Q: What does PBE+D3(BJ) give for an isolated sheet of Cd₂AsBr (bilayer, one layer rotated by 180°, Cd directly above Br)?
A: The interlayer binding energy of the bilayer is 0.270 J/m^2.